First-principles data

Within DFT (PBEsol), yttrium iron garnet (Y₃Fe₅O₁₂) is found to have a cell parameter a of 12.244 Å. In experiments on it, a = 12.376 Å (garnet, 0 K).